PBEsol predicts that a (100) slab of HfCuSiAs (space group P4/nmm, No. 129) (3.6 Å thick film) has a density of states within about 0.2 eV of the Fermi level of 0.506 states/eV per atom.
r2SCAN predicts that Se-site Te (TeSe) in MgPbSSe (space group P2/m, No. 10) (1 of 8 replaced) has a theoretical widest gap near the Fermi level of 1.049 eV and a theoretical gap between filled and empty levels of 1.049 eV.
PET-MAD-S 1.6 (machine-learned potential) predicts that TaMo₆ (space group R-3m, No. 166) has a lowest optical phonon at the zone centre (negative if imaginary) of 129.1 cm⁻¹.
HSE06 predicts that Hf substituting for Ir (13-fold site) in Ir3Si (space group I4/mcm) (1 in 24) has a substitution energy of -1.4 eV.
r2SCAN predicts that YIr₃AlB (space group P6₃/mmc, No. 194) has an elastic Debye temperature of 377.1 K.
HSE06 gives a (0001) slab of Fe₂Al (space group P-3m1, No. 164) (7.6 Å thick film) (remark: doubtful: it includes the strain energy of another functional's geometry) a surface energy of 2.6 J/m².
r2SCAN gives IrRh4 (space group I4/m) a density of states within about 0.2 eV of the Fermi level of 1.205 states/eV per atom.
PET-OMat-S (machine-learned potential) gives a neutral vacancy on the Cr sublattice (VCr) (site 2 of 2) in NbMoCr₂C₂ (space group P4mm, No. 99) (24-atom host supercell, chemical potentials taken from the elemental phases) a defect formation energy of 2.1 eV.
MGGAC predicts that a neutral Mn self-interstitial (Mnᵢ) in AgMnTiS₄ (space group Imma, No. 74) (periodic cell with 28 atoms) has a density of states within about 0.4 eV of the Fermi level of 0.306 states/eV per atom, a spin polarisation near the Fermi level of -7.26 %, a net spin moment of the cell of 5.029 μB and a largest spin moment on one atom of 4.222 μB.
r2SCAN gives Nb₄Co₅Ni₃ (space group Pm, No. 6) (remark: doubtful: it includes the strain energy of another functional's geometry) an energy of mixing from NbCo2 and NbNi2 in the P63/mmc structure of 36.07 meV/atom.
PET-OMAD-S (machine-learned potential) predicts that As-site Ge (GeAs) in In₇As₂Sb₅ (space group C2/m, No. 12) (1 of 6 replaced) (remark: doubtful) has a substitution energy of 0.6 eV.
r2SCAN gives the (101) surface of Ti3Mo2Co (space group P4/mmm) (11.6 Å film) a density of states within about 0.2 eV of the Fermi level of 1.042 states/eV per atom, a spin polarisation near the Fermi level of -3.64 % and a largest spin moment on one atom of 1.274 μB.
r2SCAN predicts that MgCd2Zn3Se6 (space group P3m1) has a lattice constant a of 4.135 Å and a lattice constant c of 20.51 Å.
PBEsol predicts that SnGe4S2Se3 (space group R3m) (remark: without LO-TO splitting) has a top optical phonon of 246 cm⁻¹.
HSE06 gives a 2D form of ordered PtS₀.₅SeTe₀.₅ (space group P2₁, No. 4) (number of layers: 3) a theoretical band gap of 1.4 eV.
r2SCAN gives Nb-site Ta (TaNb) (site 4 of 4) in Nb₁₅Rh (space group Pm-3m, No. 221) (1 of 30 replaced) a density of states within about 0.4 eV of the Fermi level of 1.114 states/eV per atom.